DFT results

Task: estimate the r²SCAN+rVV10 result for ethanol adsorbed on methyl-terminated amorphous SiO2 with residual OH (2.8 Si-CH3 and 1.4 OH per nm²), a model of SiOCH (1.45 nm² surface unit cell) (remark: not checked against measurements; one patch of a glass that a learned potential made; the slab may have a lower form).
Answer: E_ads of the molecule (negative = bound) -0.77 eV

Q: What does optB88-vdW//r²SCAN+rVV10 give for MoOF4 adsorbed on a full inhibitor layer of acetylacetone (enol) (bound by Hacac + NH2* → C5H7O2* + NH3; 3.4 per nm²) on amorphous Si3N4 with 4.3 NH2 and 4.3 NH per nm² (1.16 nm² cell) (remark: not checked against measurements; one patch of a glass that a learned potential made; the slab has a lower form)?
A: The E_ads of the molecule (negative = bound) is -1.28 eV.

Task: estimate the optB88-vdW//r²SCAN+rVV10 result for 3-hexyne adsorbed on W (110), bare (1.13 nm² surface unit cell) (remark: not checked against measurements).
Answer: E_ads of the molecule (negative = bound) -4.30 eV

Q: What does optB88-vdW//r²SCAN+rVV10 give for Hf(NO3)4 adsorbed on TiN(111) ending in a complete oxygen layer at the would-be nitrogen sites, with every third O atom bonded to H (0.93 nm² surface unit cell) (remark: not checked against measurements; includes a rearrangement of the surface)?
A: The E_ads of the molecule (negative = bound) is -1.99 eV.

Q: What does rev-vdW-DF2//r²SCAN+rVV10 give for tetrakis(ethylmethylamido)hafnium adsorbed on a full inhibitor layer of butanethiol (bound by BuSH → C4H9S* + ½ H2; 5.7 per nm²), less one molecule per cell, on Ru (0001), bare (1.57 nm² surface unit cell) (remark: not checked against measurements)?
A: The E_ads of the molecule (negative = bound) is -0.63 eV.

Task: estimate the rev-vdW-DF2//r²SCAN+rVV10 result for SiH4 adsorbed on amorphous HfO2 surface with an OH density of 6.7 nm⁻² (1.19 nm² surface unit cell) (remark: not checked against measurements; one patch of a glass that a learned potential made).
Answer: E_ads of the molecule (negative = bound) -0.32 eV

Task: estimate the ωB97M-V//r²SCAN+rVV10 result for MoO2Cl2 adsorbed on a full inhibitor layer of butylphosphonic acid (bound by BuPO3H2 + OH* → PC4H10O3* + H2O; 5.4 per nm²), less one molecule per cell, on amorphous Al2O3 surface with an OH density of 7.2 nm⁻² (1.11 nm² surface unit cell) (remark: not checked against measurements; includes a rearrangement of the surface; one patch of a glass that a learned potential made; the reference layer relaxed to a lower form; the slab has a lower form).
Answer: E_ads of the molecule (negative = bound) -1.37 eV

Task: estimate the r²SCAN+rVV10 result for tetrakis(dimethylamido)hafnium adsorbed on a full inhibitor layer of butanethiol (bound by BuSH → C4H9S* + ½ H2; 5.9 per nm²), less one molecule per cell, on Mo (110), bare (1.54 nm² surface unit cell) (remark: not checked against measurements).
Answer: E_ads of the molecule (negative = bound) -0.57 eV